Computed values

Q: What does BEEF-vdW give for a (110) thin film of WCu4Al3 (about 8 Å thick, with Pt for the outermost Al)?
A: The electronic DOS in a window of about ±0.2 eV centered on the Fermi energy is 0.482 states/eV per atom.

Q: What does HSE06 hybrid DFT give for the (100) face of ZrS (P4/nmm) (12.5 Å film)?
A: The electronic DOS in a window of about ±0.2 eV centered on the Fermi energy is 0.383 states/eV per atom.